Calculated properties

When a surface Mo atom (bonded to H, O and 10 Mo; 1.2 Å below the adsorbate-free surface's top heavy atom) beside reacted BuSH (split into C4H9S (on Mo) and H (on Mo)) on Mo(110), with half a layer of O in threefold hollows (2×1) (coverage 0.89 per nm²) is calculated with r2SCAN on r2SCAN+rVV10 geometries (remark: other products may be lower), the ground-state partial charge on Mo from Bader analysis is 0.47 e and the Bader charge on Mo in the core-hole state, including the charge of the hole is 0.01 e.